Calculated properties

tetragonal PtGe$_2$O$_6$ (P4$_2$/mnm, no. 136) by HSE06 hybrid DFT => theoretical smallest direct band-gap energy E$_g$,dir 3.46 eV
BaMgSiO4 (P63) by r2SCAN meta-GGA => theoretical density 4.00 g/cm3, energy relative to competing phases 22 meV/atom, cohesion energy 5.99 eV atom⁻¹
tetragonal KCaO$_6$(O$_2$) (I-4c2, no. 120), compare: mixture by DFT-LDA => LDA equilibrium volume 15.73 A^3/atom, E$_f$ (LDA) -1.011 eV atom⁻¹, largest magnetic moment on any atom from DFT-LDA 0.26 Bohr magnetons
monoclinic NaBe$_2$F$_5$ (Cc, no. 9), start: r²SCAN by G0W0@r²SCAN => smallest direct energy gap from single-shot GW with r²SCAN orbitals and eigenvalues 12.53 eV, r2SCAN-based G0W0 direct–fundamental gap difference 0.03 eV